ZrTi3O8 [C2/m] by revPBE (remark: doubtful: it includes the strain energy of another functional's geometry) => enthalpy of formation -2.92 eV atom⁻¹
Na4Mg2Se3S [Fmm2] by PBEsol+D3(BJ) => enthalpy of formation -1.12 eV atom⁻¹
ordered Ta0.5Nb0.5Co2 [P-3m1, no. 164] by SCAN (remark: doubtful: it includes the strain energy of another functional's geometry) => enthalpy of formation -0.10 eV atom⁻¹
NaLi2C3 [Imm2] by optB88-vdW (remark: doubtful: it includes the strain energy of another functional's geometry) => enthalpy of formation -0.06 eV atom⁻¹